subsurface H migration toward the (100) surface of Cu, Γ_H = 15.4 nm⁻² (9 atoms per cell), only the most weakly bound adatom moves, most stable site 2.15–4.3 Å deep → most stable site 0–2.15 Å deep, over-the-barrier only (no tunneling) / rev-vdW-DF2 + harmonic transition-state theory (remark: not checked against measurements; metastable, as a structure with another adatom moved lies lower; the saddle leads to a state with another adatom moved) / log₁₀ k (T = 200 °C, k in s⁻¹): 9.9 / log₁₀ k (T = 300 °C, k in s⁻¹): 10.4 / log₁₀ k (T = 400 °C, k in s⁻¹): 10.8
amorphous Hf2Si2O5N2 network, reaction Si-N + H2 → Si-H + H-N of one molecule with one Si-N bond, one typical 1.69 Å Si–N bond, bonded neighbours: 2 O and 2 N for the target Si, 3 Si for the outgoing N, whose back-bonds lie at 120° and 151° to the bond / transition-state theory on r2SCAN+rVV10 (remark: not checked against measurements; a learned potential made the glass; other bonds change too; the search is unsure in glasses with a metal; the attacked bond doesn't fully break; no tunnelling or back reaction) / log10(k/s⁻¹) at 400 °C, with the molecule already next to the bond: -10.7 / lg r at 400 °C (reaction frequency r per bond in s⁻¹, gas uptake equilibrated at 1 bar): -13.9 / log10(k/s⁻¹) at 900 °C, with the molecule already next to the bond: -1.5 / lg r at 900 °C (reaction frequency r per bond in s⁻¹, gas uptake equilibrated at 1 bar): -5.3
migration of the O atom deeper into Pt at its (111) surface, 4.2 O/nm² (2/cell), weakest-bound adatom, surface → subsurface (≤ 2.15 Å deep), most stable site of each, rest on the surface / r2SCAN+rVV10 + harmonic transition-state theory on rescaled rev-vdW-DF2 geometries and vibrations (remark: not checked against measurements) / log₁₀ k (T = 200 °C, k in s⁻¹): -3.8 / log₁₀ k (T = 300 °C, k in s⁻¹): -0.9 / log₁₀ k (T = 400 °C, k in s⁻¹): 1.1
amorphous La2Si2O7 network, reaction La-O + NH3 → La-NH2 + H-O of one molecule with one La-O bond, one scissile bond of 2.36 Å selected for a low-lying transition state, with 7 O around the target La and 3 La around the leaving O, whose other bonds are at 109° and 110° to it / transition-state theory on r2SCAN+rVV10 (remark: not checked against measurements; a learned potential made the glass; other bonds change too; may be several orders of magnitude too high; the search is unsure in glasses with a metal; the attacked bond doesn't fully break; no tunnelling or back reaction) / log10(k/s⁻¹) at 25 °C, with the molecule already next to the bond: 10.9 / lg r at 25 °C (reaction frequency r per bond in s⁻¹, gas uptake equilibrated at 1 bar): 1.4
inward diffusion of B at the TiN(100) surface, 1.4 B atoms per nm², from the lowest-energy adsorption site to the lowest-energy subsurface site at depth ≤ 2.15 Å / RPBE + harmonic transition-state theory on rescaled rev-vdW-DF2 geometries and vibrations (remark: not checked against measurements; magnetic, but relaxed without spin; the highest saddle may be that of a move along the surface; the saddle leads to a state with a displaced host atom) / log₁₀ k (T = 200 °C, k in s⁻¹): -13.0 / log₁₀ k (T = 300 °C, k in s⁻¹): -8.6 / log₁₀ k (T = 400 °C, k in s⁻¹): -5.5
O out-diffusion at the Al-terminated (110) face of γ-TiAl, indices of the four-atom cell, the most weakly bound atom of an adsorbed layer of 10.2 O atoms/nm² (7 per cell), with the others left on the surface, from its most stable site 2.15 to 5 Å deep to that up to 2.15 Å deep / BEEF-vdW + harmonic transition-state theory on rescaled rev-vdW-DF2 geometries and vibrations (remark: not checked against measurements) / log₁₀ k (T = 200 °C, k in s⁻¹): 3.9 / log₁₀ k (T = 300 °C, k in s⁻¹): 5.5 / log₁₀ k (T = 400 °C, k in s⁻¹): 6.6
inward diffusion of B on Ni-terminated δ-Ni2Si (100), b < a < c, 1.9 × 10¹⁴ cm⁻² B, initial state the most stable surface site, final state the most stable site up to 2.15 Å deep / BEEF-vdW + harmonic transition-state theory on rescaled rev-vdW-DF2 geometries and vibrations (remark: not checked against measurements) / log₁₀ k (T = 200 °C, k in s⁻¹): 5.6 / log₁₀ k (T = 300 °C, k in s⁻¹): 6.8 / log₁₀ k (T = 400 °C, k in s⁻¹): 7.7
inward diffusion of N at the ferromagnetic Co(0001) surface, the most weakly bound atom of an adsorbed layer of 4.2 N atoms/nm² (2 per cell), with the others left on the surface, from its most stable site on the surface to that up to 2.15 Å deep / BEEF-vdW + harmonic transition-state theory on rescaled rev-vdW-DF2 geometries and vibrations (remark: not checked against measurements; a lower route may have been missed) / log₁₀ k (T = 200 °C, k in s⁻¹): -2.4 / log₁₀ k (T = 300 °C, k in s⁻¹): 0.3 / log₁₀ k (T = 400 °C, k in s⁻¹): 2.1
inward diffusion of carbon at the Si-terminated (011) face of RhSi with the MnP structure, b < a < c setting, C coverage 1.3 nm⁻², lowest-energy site ≤ 2.15 Å deep → lowest-energy site 2.15–4.3 Å deep / rev-vdW-DF2 + harmonic transition-state theory (remark: not checked against measurements) / log₁₀ k (T = 200 °C, k in s⁻¹): 1.2 / log₁₀ k (T = 300 °C, k in s⁻¹): 3.4 / log₁₀ k (T = 400 °C, k in s⁻¹): 4.9
migration of atomic carbon into the Al-terminated (001) face of θ-phase CuAl2, 1.4 × 10¹⁴ C atoms/cm², migration from the most favorable site no deeper than 2.15 Å to the most favorable one 2.15–5 Å deep / BEEF-vdW + harmonic transition-state theory on rescaled rev-vdW-DF2 geometries and vibrations (remark: not checked against measurements) / log₁₀ k (T = 200 °C, k in s⁻¹): 8.4 / log₁₀ k (T = 300 °C, k in s⁻¹): 9.2 / log₁₀ k (T = 400 °C, k in s⁻¹): 9.8
F out-diffusion at Al-terminated NiAl(100), subsurface (up to 2.15 Å deep) → surface, most stable site of each, for the weakest-bound F at 4.5 atoms/nm² (3/cell), others still adsorbed / BEEF-vdW + harmonic transition-state theory on rescaled rev-vdW-DF2 geometries and vibrations (remark: not checked against measurements; metastable, as a structure with another adatom moved lies lower; a lower minimum on the inner side makes the barrier from there higher; the saddle leads to a state with another adatom moved) / log₁₀ k (T = 200 °C, k in s⁻¹): 5.5 / log₁₀ k (T = 300 °C, k in s⁻¹): 6.8 / log₁₀ k (T = 400 °C, k in s⁻¹): 7.8
amorphous GeSe2 network, reaction Ge-Se + HBr → Ge-Br + H-Se of one molecule with one Ge-Se bond, site selected as typical, Ge–Se distance 2.36 Å, first shell of 4 Se for the attacked Ge and 2 Ge for the leaving Se, Ge–Se–Ge = 102° / transition-state theory on r2SCAN+rVV10 (remark: not checked against measurements; a learned potential made the glass; may be several orders of magnitude too high; no tunnelling or back reaction) / log10(k/s⁻¹) at 25 °C, with the molecule already next to the bond: 5.7 / lg r at 25 °C (reaction frequency r per bond in s⁻¹, gas uptake equilibrated at 1 bar): -12.7